Crystal  Space group  System  Functional  Remark  Result
bare tetragonal SrTiO3(001), SrO-ended  -  ordered monolayer of the sulfonic acid C12H26O3S (R-SO3H → RSO3* + H*, R = dodecyl, H* on a surface anion), coverage 3.3 molecules nm⁻², 1 per surface cell  rev-vdW-DF2  -  number of gauche defects in the tails 0 per cell; mean number of surface anchoring bonds 4 per molecule; mean O_ads–Sr_surf bond length 2.75 Å
AlN(10-10), with one OH on each top Al and one H on each top N  -  etch step *Al + *OH + HCl(g) + H2O(g) → *Al-Cl + H2O(g) + H2O(g) (HCl turning OH into H2O, with H2O as the proton's relay), 0.93 nm² cell  rev-vdW-DF2//r2SCAN+rVV10  not checked against measurements; the surface is metastable, as it has a lower form  energy of co-adsorption of both molecules prior to reaction (exothermic negative) -0.96 eV; E(separated products) − E(separated reactants) -0.17 eV; energy of the adsorbed products relative to the separated reactants -1.10 eV; total desorption energy of the two gaseous products 0.93 eV
wurtzite GaN  P63mc  Li on Ga's site next to O on N's site, charge +1, spin 1, about C1 symmetry, nucleus: Ga with 4 N at 1.92 to 1.95 Å, 1.95 Å from the atom with the most spin  PBEsol on HSE06 geometries  -  e²qQ/h for ⁶⁹Ga 8.78 MHz; atomic spin population (Voronoi partitioning) -0.002 electrons
a-In–Ga–Zn–O with cation ratio In:Ga:Zn = 3:2:1  -  In atom (bonded to 5 O; to 6 O without the defect; 3.70 Å from the defect) at an O vacancy holding two H (charge +2; as one H on metal and a hydroxyl; the missing O was bonded to 1 In, 1 Ga and 1 Zn; nearest metals Zn at 1.9 Å, Ga at 1.9 Å, In at 2.3 Å, Ga at 3.3 Å and In at 3.7 Å)  r2SCAN  such values missed their lab check, which had only other elements; a learned potential made the glass  ¹¹⁵In NMR quadrupolar coupling parameter C_Q 133 MHz; asymmetry η_Q of the quadrupole coupling tensor 0.82
low-density a-InGaZnO4 model with ρ = 5.24 g·cm⁻³  -  O atom (bonded to 1 In, 2 Ga and 1 Zn; to 2 Ga and 1 Zn without the defect; 3.17 Å from the defect) at an O vacancy holding one H (charge -1; as H on metal; the missing O was bonded to 2 In and 1 Zn; nearest metals In at 1.5 Å, In at 1.8 Å, Zn at 2.1 Å, Ga at 3.3 Å and Zn at 3.5 Å)  r2SCAN  such values missed their lab check; a learned potential made the glass; it may ionize in a larger cell; metals trap two of the electrons, and in HSE06 such forms are almost never as stable as charge +1  NQCC C_Q for ¹⁷O 3.75 MHz; asymmetry η_Q of the quadrupole coupling tensor 0.61
TaAs  I41md  free-standing 1.17 nm thick (001) film, 8 atomic layers, unlike faces with the top one Ta-terminated, with 8.4 F atoms/nm² adsorbed in an ordered layer on the top face, 300 K, current along the more conductive in-plane <100> axis  RPBE on rescaled r2SCAN geometries  not checked against measurements  ballistic conductance per unit width at E − E_F = -0.2 eV 6.65 G₀/nm; ballistic conductance per unit width at E − E_F = -0.1 eV 6.58 G₀/nm; ballistic conductance per unit width at E − E_F = +0.1 eV 4.91 G₀/nm; ballistic conductance per unit width at E − E_F = +0.2 eV 4.20 G₀/nm
gas-phase ligand exchange PtH2(CH3)Cp + SiH4 → PtH3Cp + SiH3CH3  -  -  transition-state theory with Eckart tunneling on PW6B95-D3(BJ)//ωB97X-D3(BJ)  not checked against measurements; part of the path wasn't followed, so the barrier may be higher; a far lower saddle may exist  common logarithm of the high-pressure limiting rate coefficient in cm³ molecule⁻¹ s⁻¹ at 100 °C -39.4; common logarithm of the high-pressure limiting rate coefficient in cm³ molecule⁻¹ s⁻¹ at 200 °C -34.0; common logarithm of the high-pressure limiting rate coefficient in cm³ molecule⁻¹ s⁻¹ at 300 °C -30.4; common logarithm of the high-pressure limiting rate coefficient in cm³ molecule⁻¹ s⁻¹ at 400 °C -27.9
bare silicon (001) surface with a 2×1 reconstruction  -  band of the twist of GeH2 bonded to two Ge (one mode per cell) at the reacting site after the step Ge2H6(g) → Ge2H5* + H* (at the two atoms of one dimer (bare Si and bare Ge)), computational cell 2.4 nm² in area  PBEsol  the product may have lower forms  ν̃_harm 584 cm⁻¹
Al7BN8  Cm  Sr on B's site, an ordered alloy  HSE06  -  r_min(Sr–N), charge state q = +1 2.33 Å; displacement of Sr from the lattice site in charge state +1 0.18 Å; r_min(Sr–N), charge state q = 0 2.34 Å; displacement of Sr from the lattice site in charge state 0 0.10 Å; r_min(Sr–N), charge state q = -1 2.35 Å; displacement of Sr from the lattice site in charge state -1 0.14 Å
polar o-phase (Pca21) ZrO2 (001) film with 3 layers of metal ions and vacuum on both sides  -  polar along c, both faces bare  PBEsol on r2SCAN+rVV10 geometries  not checked against measurements; it may have no barrier to the lower form; only metastable  vacuum level of the positively polarized surface relative to the negatively polarized surface -2.05 eV
OsAl  Pm-3m  freestanding 2.97 nm thick membrane with (110) surface orientation, made, conduction along [001] at 300 K, 14 atomic planes thick  RPBE on rescaled r2SCAN geometries  not checked against measurements  ballistic conductance per unit width 44.3 G₀/nm; Sharvin conductance per unit cross section G_Sh/A 1.14 ×10¹⁵ S/m²; conductance per unit cross section relative to bulk in the ballistic limit 0.929; relative conductivity σ/σ_bulk (constant-τ approximation, same τ for both) 0.764
bare Al(111)  -  ordered monolayer of the carboxylic acid C19H38O2 (R-COOH → RCOO* + ½ H2, R = octadecyl), 3.63 molecules per nm², 1 per cell  rev-vdW-DF2  not checked against measurements  φ (uncoated substrate) 4.28 eV
bare Cu(100)  -  ordered monolayer of the sulfonic acid C10H5F17O3S (R-SO3H → RSO3* + ½ H2, R = 1H,1H,2H,2H-perfluorodecyl), 2.25 molecules per nm², 1 per cell  r2SCAN+rVV10 on rev-vdW-DF2 geometries  this kind of calculation missed its lab check; such changes were mostly too negative  ΔWF upon coating -1.09 eV
Ir(111), with a quarter layer of O in fcc hollows (2×2)  -  Si atom (bonded to 3 H and Cl) of intact adsorbed SiH3Cl, coverage 0.98 per nm²  r2SCAN on r2SCAN+rVV10 geometries  at best metastable, as a reacted form is lower  Bader charge on Si in the ground state 2.64 e; Bader charge on core-ionised Si, counting the hole's positive charge 1.64 e; adsorbate's uptake of Bader electrons in response to core ionisation (overstates the charge transfer) 0.53
Nb(CH3)3Cl2* → Nb(CH3)2Cl2* + CH3* on NbSi2(10-12) with Si termination and a CH3 precoverage of 6.5 per nm²  -  slab area 1.53 × 10⁻¹⁴ cm² per cell  harmonic transition-state theory on rev-vdW-DF2  this method missed its lab check on clean surfaces' barriers; the barrier may be far too high, as the path may not begin at the reactant's lowest pose; the saddle has no imaginary mode on a rigid slab; the surface itself rearranges; the layer rearranges into a higher form than its reference, and a lower one may exist; may include a further rebuilding of the surface; may be too fast, as any rise to the separated fragments isn't counted  log10 of the reactive uptake coefficient at 300 °C, excluding site blocking by the layer -18.6
ferroelectric o-phase (Pca21) ZrO2 (111) layer between two grounded Ru (0001) contacts  -  6 cation planes thick, hcp Ru strained to fit the film, abrupt single-domain model, polarization counted from cubic fluorite, with 1/2 N added for each outermost cation at its top interface  TASK on r2SCAN+rVV10 geometries  not checked against measurements  difference in average electron barrier height of the two interfaces (polarization up minus down) -0.04 eV